[LDA + Kubo-Greenwood on PBEsol geometries] cubic NiSi₂ (nickel disilicide) [Fm3̄m, no. 225], randomly placed C atoms on Si sites, 5.8 defects per 100 lattice sites, i.e. 9% of the Si sublattice, static lattice, directionally averaged (remark: not checked against measurements; over 15% unsure, as the sampled cells differ; many defects may have changed form on relaxing): ρ_0 = 89.9 μΩ·cm, residual resistivity per unit defect concentration = 16 μΩ cm per % of sites
[r2SCAN with half a core hole] am-InGaZnO₄, O atom (neighbours Ga at 1.96 Å (which has 5 O), Zn at 1.97 Å (4 O), In at 2.11 Å (6 O), In at 2.23 Å (6 O)), melt-quench model no. 2, without defects, 1 eV smearing, energy calibration from the experimental ZnO peak position (remark: not checked against measurements; a learned potential made the glass): O K-edge XANES peak height (absolute cross section, peak 1 of 3) = 1.23 Mb, σ_peak (O K-edge, 2nd of 3 peaks) = 0.88 Mb, O K-edge XANES intensity at the top of peak 3 of 3 (as a cross section) = 0.93 Mb
[ωB97M-V//r2SCAN+rVV10] amorphous SiO2 with 4.1 OH per nm², (2,4-dimethylpentadienyl)(ethylcyclopentadienyl)ruthenium adsorbed on a full inhibitor layer of bis(dimethylamino)dimethylsilane (bound by SiMe2(NMe2)2 + H* → SiC4H12N* + C2H7N; 2.1 per nm²), 1.45 nm² cell (remark: not checked against measurements; one patch of a glass that a learned potential made; the slab has a lower form): adsorption energy for molecular (undissociated) adsorption, negative if favourable = -0.92 eV
[a collision-limit estimate on ωB97M(2)//PBE0-D3(BJ)] gas-phase reaction LaCl3(SMe2) → LaCl3 + Me2S (remark: not checked against measurements): upper bound on log10(k∞/s⁻¹) at 200 °C = 6.6, upper bound on log10(k∞/s⁻¹) at 300 °C = 8.6, upper bound on log10(k∞/s⁻¹) at 400 °C = 10.1